Calculated properties

K₃TlPt₂Te₄ (C2, No. 5); r2SCAN+rVV10; calculated density 6.47 g cm⁻³; energy relative to competing phases 15 meV per atom; cohesive energy per atom 3.50 eV per atom
Ti₉Si₅Te₂ (P4₂/mcm, No. 132); DFT (r2SCAN); maximum local moment m_max 0.34 μB; saturation magnetization 0.00 T; abs((N_↑ − N_↓)/(N_↑ + N_↓)) at EF 0.00 %; energy by which FM order is favored over the best competing order -10 meV per magnetic atom